First-principles data

According to HSE06 on r²SCAN+rVV10 geometries, a free-standing (011) film of 8 cation layers cut from polar orthorhombic (Pca21) Hf0.5Zr0.5O2 (polar axis c, Hf and Zr in alternate planes, in-plane lattice relaxed, with areas as cut, bare, faces named by its polarization as cut) (remark: not checked against measurements; the film left that phase as it relaxed, and what it became depends on the search; the k-mesh can miss a band edge) has an ionization energy at the positive polar face of 7.57 eV, an E$_{vac}$ − E$_{VBM}$ at the negative polar surface of 7.57 eV, an electron affinity of the positive polar surface of 2.02 eV, an electron affinity of the negative polar surface of 2.02 eV and a theoretical band gap (counting any surface states) of 5.5 eV.
At the r²SCAN+rVV10 level, a Pbcn HfO$_2$ (110) slab in vacuum (4 cation layers) (orientation given for a 4.9 × 5.7 × 5.2 Å bulk cell, each surface carrying 3 adsorbed H$_2$O per 39 Å²) (remark: the same calculation in HSE06 missed its lab check; some molecules are loosely bound and turn easily; sensitive to the arrangement of H; the k-mesh can miss a band edge) shows an ionization energy from the bulk VBM averaged over both surfaces of 7.46 eV.
At the one-shot HSE06 on r²SCAN+rVV10 orbitals and geometries level, a slab model of the orthorhombic Pca21 ZrO$_2$ (011) surface (free-standing, 3 cation layers) (bulk P ∥ c, clean slab, +/− faces set by P as cut) (remark: not checked against measurements; the film left that phase as it relaxed, and what it became depends on the search; the k-mesh can miss a band edge) shows an ionization energy at the positive polar face of 6.98 eV, an E$_{vac}$ − E$_{VBM}$ at the negative polar surface of 8.32 eV, an electron affinity of the positive polar surface of 1.76 eV, an electron affinity of the negative polar surface of 3.09 eV and a theoretical band gap (counting any surface states) of 5.2 eV.
At the r²SCAN+rVV10 level, the 6-cation-layer rutile (P42/mnm) TiO$_2$(100) slab in vacuum ((2×2) cell, 5 H$_2$O(ads)/54 Å² on each side) (remark: the same calculation in HSE06 missed its lab check; some molecules are loosely bound and turn easily; sensitive to the arrangement of H; the k-mesh can miss a band edge) shows an ionization energy from the bulk VBM averaged over both surfaces of 6.30 eV.